DFT results

- triclinic Mo4ReS5Se5 (P1): r²SCAN+D3(BJ) density of states N(E) averaged over approximately E<sub>F</sub> ± 0.4 eV 0.436 states/eV per atom, spin polarization around the Fermi energy 7.91 %, largest atomic spin magnetic moment 0.416 Bohr magnetons
- monoclinic PdCu<sub>5</sub>Zn<sub>6</sub> (C2/m), Au<sub>Zn</sub> (next to 6 Cu, 2 Pd and 4 Zn), on 1 of 18 sublattice sites: DFT-LDA density of states N(E) averaged over approximately E<sub>F</sub> ± 0.4 eV 0.270 states/eV per atom